{"formula": "bare Cu(111) surface", "case": "reaction Hf(NMe2)4 → Hf(NMe2)3* + NMe2* (Hf(NMe2)4 = tetrakis(dimethylamido)hafnium) at a full inhibitor layer of isopropanol (bound by iPrOH → C3H7O* + ½ H2; 3.4 per nm²), 1.48 nm² cell, gas at 10 Pa", "xc": "transition-state theory on r2SCAN+rVV10", "remark": "not checked against measurements; from a constrained structure, not a true saddle; the inhibitors move aside, over an unknown barrier; with estimated vibrations", "log10 of the prefactor of the reaction from the adsorbed state in s⁻¹ (250 °C)": 9.9, "log10 of the rate constant of the reaction from the adsorbed state in s⁻¹ (250 °C)": -11.5}